non-crystalline HfO₂ with 6.7 surface OH groups per square nanometer, reaction O-H* + Hf(OtBu)4 → O-Hf(OtBu)3* + tBuOH (Hf(OtBu)4 = tetrakis(tert-butoxo)hafnium) at a full inhibitor layer of trimethoxy(propyl)silane (bound by Si(nPr)(OMe)3 + H* → SiC5H13O2* + CH4O; 2.5 per nm²), 1.19 nm² periodic slab, gas held at 10 Pa by transition-state theory on optB88-vdW//r2SCAN+rVV10 (remark: not checked against measurements; crowded by its periodic images; from a constrained structure, not a true saddle; one patch of a glass that a learned potential made; the final products' energy is unknown; with estimated vibrations) → base-10 logarithm of the per-site net rate in s⁻¹ at 150 °C, assuming no competing reactions -47.8, base-10 logarithm of the per-site net rate in s⁻¹ at 250 °C, assuming no competing reactions -40.3, base-10 logarithm of the per-site net rate in s⁻¹ at 350 °C, assuming no competing reactions -35.1